Simulation summary

formula	system	method	remark	result
otherwise hydrogen-covered silicon (110) surface	reaction C2H4(g) → C2H4* (addition to dangling bonds; one C atom bonds to each site) at two top atoms that face each other across a trough (bare Si and bare Si), periodic surface cell, 1.25 nm²	transition-state theory on HSE06-D3(BJ)//r²SCAN+rVV10	r2SCAN+rVV10 missed its lab check on barriers; the saddle may be that of another motion	log10[k(800 °C)/s⁻¹], starting from the adsorbed state 10.5; log10[k(1000 °C)/s⁻¹], starting from the adsorbed state 10.8
α-cristobalite SiO2(101) with a single-silanol density of 4.9 nm⁻²	reaction O-WF5* + iPrOH → O-WF4(OiPr)* + HF (co-reactant's ligand exchange; following O-H* + WF6 → O-WF5* + HF; the grafted W is bonded to one O of the surface), slab area 1.63 nm² per cell	transition-state theory on rev-vdW-DF2//r²SCAN+rVV10	r2SCAN+rVV10 missed its lab check on barriers	base-10 log of the elementary-step rate constant, in s⁻¹, from the adsorbed initial state at 300 °C 4.1; base-10 log of the elementary-step rate constant, in s⁻¹, from the adsorbed initial state at 400 °C 5.3